The band of the antisymmetric Hf-O stretch of O bonded to two Hf (mixed with the motion of the slab's own bonds; one mode per cell) at the reacting site after the step Hf-O-H* + HfCl4 → Hf-O-HfCl3* + HCl (earlier: HfCl4 binds at O-H and loses Cl as HCl, then H2O replaces the grafted group's Cl with OH, releasing HCl (three times)) on α-cristobalite SiO$_2$(101) surface with 4.9 single silanol groups per nm² (1.6 nm² cell) was studied in r²SCAN+rVV10 (remark: the product may have lower forms; less sure, as it couples to atoms that were held), where its relative weight of the specified vibration in the band equals 29 %.

The band of the Si-P stretch of PH2 bonded to Si (mixed with the skeletal bend at Si bonded to C, P and two Si; skeletal bend at CH bonded to three Si; one mode per cell) at the reacting site after the step PH3(g) → PH2* + H* (at the two atoms of one dimer (bare Si and bare C)) on clean Si(001)-(2×1) surface (2.4 nm² cell) was studied in r²SCAN+rVV10 (remark: the product may have lower forms; less sure, as it couples to atoms that were held), where its relative weight of the specified vibration in the band equals 29 %.